Calculated properties

Calculations on Be2Zn3CdS4Te2 (space group P1) with GGA-PBEsol yield a low-frequency dielectric constant of 10.1.
With GGA-PBEsol, we obtain for NaMgAsO4 (space group I-4) a low-frequency dielectric constant of 5.1.